First-principles data

compound	case	method	remark	result
amorphous SiO2 surface with 1.4 free OH/nm²	etch step (*O)3Si(OH) + HF(g) + H2O(g) → (*O)3SiF + H2O(g) + H2O(g) (HF replacing OH, with H2O as the proton's relay), at the Si atom initially coordinated to four O atoms at 1.62, 1.63, 1.65 and 1.66 Å, breaking the 1.62 Å bond, 1.45 nm² supercell	RPBE//r2SCAN+rVV10	not checked against measurements; one patch of a glass that a learned potential made; one site of one small amorphous model; the surface is metastable, as it has a lower form	coadsorption energy E_coads of both reactant molecules (negative = bound) -0.62 eV; relative energy of the separated products (separated reactants = 0) -0.44 eV; relative energy of the adsorbed product state (separated reactants = 0) -0.51 eV; E(both gaseous products desorbed) − E(both adsorbed) 0.07 eV
amorphous Si3N4 with surface concentrations [F] = 4.3 nm⁻² and [NH] = 4.3 nm⁻²	etch step (*N)2(*NH)SiF + HF(g) + NH3(g) → (*N)(*NH)SiF2 + *NH + NH3(g) (HF breaking the Si-N back bond (to *N), with NH3 as the proton's relay), Si center, neighbors before reaction F (1.59 Å), N (1.69 Å), N (1.80 Å) and N (1.84 Å), scission of the 1.84 Å bond, 1.16 nm² cell	rev-vdW-DF2//r2SCAN+rVV10	not checked against measurements; one patch of a glass that a learned potential made; one site of one small amorphous model; the surface is metastable, as it has a lower form	coadsorption energy E_coads of both reactant molecules (negative = bound) -1.39 eV